{"compound": "Na2HgCl2Br2", "space_group": "No. 5", "method": "r2SCAN", "average Na-site bond length (4 nearest neighbors) [Å]": 2.875}
{"compound": "Na2HgSnSSe3", "space_group": "No. 8", "method": "PBEsol", "average Na-site bond length (4 nearest neighbors) [Å]": 2.807}
{"compound": "Na2CdSiS3Te", "space_group": "No. 8", "method": "HSE06", "average Na-site bond length (4 nearest neighbors) [Å]": 2.880}
{"compound": "ordered NaAlS0.5Te0.5Se", "space_group": "No. 5", "method": "r2SCAN", "average Na-site bond length (4 nearest neighbors) [Å]": 2.941}
{"compound": "KNa2SbSe3S", "space_group": "No. 8", "method": "PBEsol", "average Na-site bond length (4 nearest neighbors) [Å]": 3.026}
{"compound": "NaRuO3", "space_group": "No. 11", "method": "r2SCAN", "average Na-site bond length (4 nearest neighbors) [Å]": 2.412}